Relaxed structures from a DFT study of the reaction NH3* → NH2* + H* on Mo(321) precovered with 9.0 CO per nm²

They can include metastable forms and reference structures, such as a clean host or a free molecule. Learned potentials proposed many of the starting structures, and made any amorphous part.

A slab (C10Mo66O10), relaxed in rev-vdW-DF2 with the first 30 atoms held:
86
Lattice="9.9571 0 0 -1.9914 11.1768 0 0 0 25" pbc="T T F"
Mo 0 0 6
Mo 7.966 1.863 6
Mo 5.974 3.726 6
Mo 3.983 5.588 6
Mo 1.991 7.451 6
Mo 0 9.314 6
Mo 2.987 0.532 6.841
Mo 0.996 2.395 6.841
Mo 8.961 4.258 6.841
Mo 6.97 6.121 6.841
Mo 4.978 7.983 6.841
Mo 2.987 9.846 6.841
Mo 5.974 1.065 7.683
Mo 3.983 2.927 7.683
Mo 1.991 4.79 7.683
Mo 0 6.653 7.683
Mo 7.966 8.516 7.683
Mo 5.974 10.379 7.683
Mo 8.961 1.597 8.525
Mo 6.97 3.46 8.525
Mo 4.978 5.322 8.525
Mo 2.987 7.185 8.525
Mo 0.996 9.048 8.525
Mo -0.996 10.911 8.525
Mo 3.983 0.266 9.366
Mo 1.991 2.129 9.366
Mo 0 3.992 9.366
Mo 7.966 5.854 9.366
Mo 5.974 7.717 9.366
Mo 3.983 9.58 9.366
Mo 6.99 0.781 10.212
Mo 4.997 2.643 10.192
Mo 2.995 4.524 10.201
Mo 0.989 6.383 10.191
Mo -1.006 8.24 10.166
Mo 6.973 10.109 10.188
Mo 8.021 3.177 11.047
Mo 3.991 6.923 11.021
Mo 2.004 8.772 11.012
Mo 0.033 1.32 11.071
Mo 6.027 5.05 11.063
Mo 0.024 10.652 11.061
Mo 3.01 1.847 11.891
Mo 1.047 3.713 11.92
Mo -0.957 5.567 11.913
Mo 6.994 7.428 11.861
Mo 5.01 9.261 11.928
Mo 2.998 11.135 11.942
Mo 7.969 0.426 12.724
Mo 6.052 2.386 12.691
Mo 4.04 4.21 12.664
Mo 2.037 6.109 12.713
Mo 0.035 7.992 12.691
Mo 7.998 9.736 12.714
Mo 6.946 4.729 13.592
Mo 4.954 6.618 13.594
Mo 1.025 10.35 13.606
Mo 1 1.017 13.665
Mo 8.985 2.958 13.684
Mo 3.006 8.538 13.667
Mo 7.844 7.178 14.235
Mo 4.001 1.744 14.258
Mo 2.023 3.725 14.396
C 3.357 5.496 14.398
C 1.204 7.604 14.441
Mo 6.013 0.013 14.486
C 7.643 1.593 14.522
Mo -0.091 5.719 14.52
Mo 5.865 9.225 14.595
C 7.726 10.665 14.569
C 5.277 3.271 14.711
C 5.866 7.083 15.259
C 0.988 1.974 15.393
C 8.869 3.946 15.385
O 5.945 4.024 15.441
C 3.716 9.156 15.36
C 1.102 11.132 15.47
O 2.961 5.124 15.572
O 0.9 7.152 15.618
O 7.13 1.348 15.654
O 7.218 10.445 15.694
O 6.683 7.562 16.104
O 4.344 9.78 16.258
O 1.268 2.601 16.382
O 9.044 4.578 16.401
O 3.221 0.334 16.586
